{"compound": "(100) AlIn₂As₃ surface", "space_group": "C2, #5", "system": "18.9 Å film", "method": "HSE", "γ_surf [J/m²]": 0.65}
{"compound": "Ag₃Au₄Pd", "system": "(100)-cut slab, about 10 Å thick ({110} on the underlying tetragonal axes)", "method": "r²SCAN", "electron work function [eV]": 4.74}
{"compound": "(001) neptunium antimonide surface", "space_group": "Fm3̄m, #225", "system": "18.4 Å film", "method": "r²SCAN", "net spin moment [μB/atom]": 2.00}
{"compound": "(010) W₂SrO₆ surface", "space_group": "C2/m, #12", "system": "13.2 Å film", "method": "r2SCAN+rVV10", "electron affinity χ [eV]": 4.57}
{"compound": "W₂Ta₂S₅Se₃", "space_group": "P3m1, #156", "method": "r2SCAN+D3(BJ)", "a-axis length [Å]": 3.295, "c-axis lattice parameter [Å]": 25.08}
{"compound": "triclinic W₂La₂O₉", "system": "Ba on the La site (Ba_La) (site 2 of 2), 1 in 4", "method": "HSE", "calculated largest eigenvalue gap in the neighborhood of the Fermi level [eV]": 2.459, "calculated highest occupied to lowest unoccupied eigenvalue gap [eV]": 2.272, "M_tot per cell [Bohr magnetons]": 1, "maximum local spin moment [Bohr magnetons]": 0.628}
{"compound": "A15 niobium-tin", "system": "In on the Nb site (In_Nb), 1 in 24", "method": "r²SCAN", "substitution energy [eV]": 0.34}
{"compound": "Ag₃Mg", "space_group": "C2/m, #12", "method": "MVS", "density of states N(E) averaged over approximately E_F ± 0.4 eV [states/eV per atom]": 0.254}
{"compound": "(112̄0) TlCdCsCl₆ surface", "space_group": "P312, #149", "system": "6.8 Å film", "method": "HSE", "γ_surf [J/m²]": 0.08}
{"compound": "MnScGe", "space_group": "P4/nmm, #129", "method": "BEEF-vdW", "net spin moment [μB/atom]": 0.74}
{"compound": "MnCl2Br2", "space_group": "P-1", "system": "neutral H interstitial, 30-atom cell, from the pure elements", "method": "HSE", "remark": "doubtful: it includes the strain energy of another functional's geometry", "E_form [eV]": -1.10}
{"compound": "(100) Mo₄W₂TaTi₂ surface", "space_group": "C2/m, #12", "system": "12.7 Å film", "method": "HSE", "calculated band gap [eV]": 0.00}
{"compound": "Sc4In3N7", "space_group": "Imm2", "system": "neutral In-on-Sc antisite (site 2 of 4), 28-atom cell", "method": "HSE", "calculated largest eigenvalue gap in the neighborhood of the Fermi level [eV]": 2.353, "calculated highest occupied to lowest unoccupied eigenvalue gap [eV]": 2.353}
{"compound": "(001) Ni₅Pd₂Co surface", "space_group": "Immm, #71", "system": "22.5 Å film", "method": "r²SCAN", "γ_surf [J/m²]": 2.13}
{"compound": "A15 Mo3Al", "space_group": "Pm-3n", "system": "Bi substituting for Al, 1 in 8", "method": "LDA", "density of states N(E) averaged over approximately E_F ± 0.4 eV [states/eV per atom]": 0.484}
{"compound": "PdIr₂Y₄", "space_group": "R3̄m, #166", "system": "Lu on the Y site (Lu_Y) (7-fold site), 1 in 16", "method": "GGA-PBEsol", "substitution energy [eV]": -0.15}
{"compound": "Cd₂BeTe₃", "space_group": "Cmc2₁, #36", "method": "GLLB-SC", "hole effective mass m_h* harmonically averaged over directions [m0]": 0.309}
{"compound": "Ni₂CoTe₂", "space_group": "Ibam, #72", "method": "HISS", "calculated band gap [eV]": 0.00}
{"compound": "(110) Cu₇Ag₃ surface", "space_group": "Pmmm, #47", "system": "4.0 Å film", "method": "HSE", "remark": "doubtful: it includes the strain energy of another functional's geometry", "γ_surf [J/m²]": 1.10}
{"compound": "(001) InPdBa surface", "space_group": "C2/m, #12", "system": "22.8 Å film", "method": "rev-vdW-DF2", "electron work function [eV]": 2.45}
{"compound": "SrLaAgSTe2", "space_group": "Cmcm", "method": "HSE", "a-axis length [Å]": 4.463, "lattice constant b [Å]": 14.60, "c-axis lattice parameter [Å]": 10.93, "theoretical density [g cm⁻³]": 5.795, "average nearest-neighbor distance ⟨d_NN⟩ [Å]": 2.824, "smallest interatomic separation [Å]": 2.646}
{"compound": "(100) Ni₂ZrSi₂ surface", "space_group": "P4/nmm, #129", "system": "3.8 Å film", "method": "r²SCAN", "calculated band gap [eV]": 0.00}
{"compound": "NbCoTe2", "space_group": "Cmce", "system": "sheet, 1 layer", "method": "GGA-PBEsol", "remark": "doubtful: it includes the strain energy of another functional's geometry", "E_form [eV atom⁻¹]": -0.29}
{"compound": "InNi₃", "space_group": "P6₃/mmc, #194", "method": "HSE", "density of states N(E) averaged over approximately E_F ± 0.2 eV [states/eV per atom]": 0.373, "near-E_F spin polarization [%]": -31.45, "maximum local spin moment [Bohr magnetons]": 0.621}